{"formula": "IrCo3Nb2", "sg": "P63/mmc", "xc": "r2SCAN meta-GGA", "D(E_F) [per eV per atom]": 1.20}
{"formula": "Au8Ca3Si3", "sg": "C2/m", "xc": "r2SCAN meta-GGA", "D(E_F) [per eV per atom]": 0.35}
{"formula": "BiIn3Te", "sg": "P21/m", "xc": "r2SCAN+rVV10", "D(E_F) [per eV per atom]": 0.024}
{"formula": "Ga10PdBa2", "sg": "I4/mmm", "xc": "r2SCAN meta-GGA", "D(E_F) [per eV per atom]": 0.30}
{"formula": "Al2PdNi", "sg": "P4/mmm", "xc": "r2SCAN meta-GGA", "D(E_F) [per eV per atom]": 0.35}
{"formula": "ZrBiGe2O8", "sg": "I-4m2", "xc": "r2SCAN meta-GGA", "D(E_F) [per eV per atom]": 0.19}
{"formula": "AgY2Se", "sg": "Cmcm", "xc": "r2SCAN meta-GGA", "D(E_F) [per eV per atom]": 0.50}
{"formula": "LaSr5Te6", "sg": "C2/m", "xc": "r2SCAN+rVV10", "D(E_F) [per eV per atom]": 0.25}
{"formula": "Rh6MoMg", "sg": "P4/mmm", "xc": "r2SCAN meta-GGA", "D(E_F) [per eV per atom]": 1.03}
{"formula": "FeTi3", "sg": "Cmcm", "xc": "r2SCAN meta-GGA", "D(E_F) [per eV per atom]": 1.12}
{"formula": "Zr3Rh4Zn", "sg": "R-3m", "xc": "r2SCAN meta-GGA", "D(E_F) [per eV per atom]": 0.80}
{"formula": "Co3ScGe2", "sg": "C2/m", "xc": "r2SCAN meta-GGA", "D(E_F) [per eV per atom]": 0.42}
{"formula": "SnBa2SbS5", "sg": "Cmc21", "xc": "r2SCAN+rVV10", "D(E_F) [per eV per atom]": 0.20}
{"formula": "Pu2Pt", "sg": "Pnma", "xc": "r2SCAN meta-GGA", "D(E_F) [per eV per atom]": 1.46}
{"formula": "CrVHf", "sg": "Imma", "xc": "r2SCAN meta-GGA", "D(E_F) [per eV per atom]": 1.44}
{"formula": "Ca2CuGa6", "sg": "P-3m1", "xc": "r2SCAN meta-GGA", "D(E_F) [per eV per atom]": 0.40}